- rutile SnO2 (space group P42/mnm), In on Sn's site next to In on Sn's site, charge +1, spin 3/2, about C1 symmetry, nucleus: Sn with 6 O at 2.01 to 2.17 Å, 3.79 Å from the atom with the most spin: DD-PBE0 on HSE06 geometries (remark: a lower, rearranged state exists; a state with opposed spins is lower; the ground state is unsure; the isotropic part lacks core polarization) isotropic component of the tin-119 hyperfine tensor 37.4 MHz, ¹¹⁹Sn dipolar hyperfine coupling T (A∥ = a$_{iso}$ + 2T) 1.82 MHz